Calculations on BaIrPdIn₂(1 0 0) surface (P4/nmm) (d_slab = 7.0 Å) with DFT-HSE06 yield a workfunction of 3.56 eV.

Calculations on a neutral Te vacancy (3-fold site) in CsMnTe₂ (P-1) (simulation box of 32 atoms) with B3LYP (remark: doubtful: the moment doesn't fit the electron count, so bands are partly filled on this k-mesh) yield a calculated HOMO-LUMO gap of 0.000 eV, a total spin moment per cell of 1 μB and a maximum local spin moment of 4.309 μB.

Calculations on a substitutional Co impurity at the Pd site (next to 8 Pd and 4 Sc) in ScHfPd₆ (P4/mmm) (1-in-24 replacement) with r2SCAN+rVV10 (remark: doubtful) yield a N(E) within ~0.4 eV of EF of 0.217 states/eV per atom.

Calculations on In₂GaSb₃ (P-4m2) with DFT-PBEsol yield an atomic volume of 32.5 A^3/atom.

With DFT-r2SCAN, we obtain for CaNbO₄(1 1 0) surface (P-1) (d_slab = 11.2 Å) a calculated bandgap energy of 3.39 eV.

With DFT-PBEsol, we obtain for In₃Sn (P4/mmm) (remark: doubtful) a N(E) within ~0.4 eV of EF of 0.467 states/eV per atom.

Calculations on AgAl₃(1 0 0) surface (Pmmn) (d_slab = 7.3 Å) with vdW-DF-cx (remark: doubtful: it includes the strain energy of another functional's geometry) yield a γ_surf of 1.23 J/m2.

With HISS, we obtain for an isolated sheet of ZrSn₂S₅Se (Cm) (2-layer slab) a calculated bandgap energy of 1.71 eV.

With DFT-r2SCAN, we obtain for BeCd₄SeS₄ (P1) an avg. NN distance (S) of 2.229 Å.

With revTPSS, we obtain for Pb₂CdSnSe₄ (R3m) a mh* (harmonic average over directions) of 0.254 m_e.

Calculations on Mn substituting for Ag (site 1 of 2) in BeAg2SiSe4 (I-4) (10% Mn) with DFT-PBEsol yield a total spin moment per cell of 4.074 μB and a maximum local spin moment of 3.698 μB.

Calculations on Y₂Cu₂Ga(1 1 0) surface (Cmmm) (d_slab = 11.6 Å) with vdW-DF yield a calculated bandgap energy of 0.00 eV.

Calculations on Mg3Y2CuAu (Amm2) with DFT (LDA) yield a N(E) within ~0.4 eV of EF of 0.624 states/eV per atom and a formation energy referenced to the Cmmm phases of Mg₃Y₂Cu₂ and Mg₃Y₂Au₂ of -2.383 meV atom⁻¹.

Calculations on Y substituting for Ca in CaTiF6 (C2/m) (1 in 4) with r2SCAN+rVV10 yield a ΔE_sub of -0.60 eV.

With DFT-PBEsol, we obtain for the (100) surface of KLiCrO4 (I-4) (5.5 Å film) a calculated smallest valence-to-conduction band gap at the same k-point of 3.139 eV.

With PBEsol+DMFT, we obtain for Mn₄Co₈ZnIn₃ (Pm-3m) a maximum dynamically screened moment of a d shell in the paramagnetic state of 3.543 μB and a max. instantaneous d moment of 3.695 μB.